DFT results

compound & method & Re-F distance (reacting bond in the first reactant) [Å] & Re-F Mayer bond order (reacting bond in the first reactant) & Hirshfeld charge on the Re in the first reactant [e] & Al-Cl distance (reacting bond in the second reactant) [Å] & Al-Cl Mayer bond order (reacting bond in the second reactant) & Hirshfeld charge on the Al in the second reactant [e] \\
\hline
ReF$_{6}$ + Al(CH$_{3}$)$_{2}$Cl → ReClF$_{5}$ + Al(CH$_{3}$)$_{2}$F (gas-phase ligand exchange) & ωB97X-D3(BJ) & 1.82 & 1.07 & 0.92 & 2.11 & 1.14 & 0.58 \\